At the PBEsol on r2SCAN geometries level, one impact of a neutral 25 eV Cl atom on (100)-oriented Si slab with a 2×1 reconstruction and every dimer atom singly terminated by F (incident along the normal, aimed at a point 0.1 Å from the highest Si atom, on a line that passes 0.59 Å from F 1.5 Å above the top and 0.10 Å from Si at the top, slab at 0 K) (remark: not checked against measurements; one trajectory, not a mean) shows a permanent energy change from the Cl impact (relaxed slab with the Cl and any ejected species at rest, vs. untouched slab and free projectile) of 1.04 eV.
According to r²SCAN, one impact of a neutral 50 eV Ar atom on fluorinated monoclinic HfO₂(-111) at a coverage of 18.3 F nm⁻² (incident at 75° from the normal, on a line that passes 0.66 Å from F 1.8 Å above the top and 1.29 Å from F 1.0 Å above the top, slab at 0 K) (remark: not checked against measurements; one trajectory, not a mean) has a ΔE from the pre-impact slab and free projectile to the relaxed slab and everything that left it, at rest of 1.37 eV.